Q: What does r2SCAN+D4 give for GaSe in P-3m1?
A: The average in-plane me* is 0.14 m_0.

Task: estimate the r2SCAN+rVV10 result for Ge2SiH in P1.
Answer: average in-plane me* 0.13 m_0

Task: estimate the r2SCAN+rVV10 result for GaGeSe in No. 164.
Answer: average in-plane me* 0.14 m_0

Task: estimate the r2SCAN+rVV10 result for TlGaS3 in No. 36.
Answer: average in-plane me* 0.22 m_0